1. Y2SiGe (Amm2): MS1 formation energy -0.87 eV/atom